Computed values

We ran r²SCAN (on a learned potential's structures, which DFT didn't relax again where its forces were small, with any size correction from that potential's own relaxations) on TbMoO4Cl in C2/m and found that its interstitial H migration barrier along the lowest-energy path is 0.421 eV.

We ran r²SCAN+U (on a learned potential's structures, which DFT didn't relax again where its forces were small, with any size correction from that potential's own relaxations) on Gd2MoO6 in C2/c and found that its interstitial H migration barrier along the lowest-energy path is 0.378 eV.

When inverse spinel Zn2SnO4 in Imma, no. 74 is calculated with r²SCAN (on a learned potential's structures, which DFT didn't relax again where its forces were small, with any size correction from that potential's own relaxations), the interstitial H migration barrier along the lowest-energy path is 0.202 eV.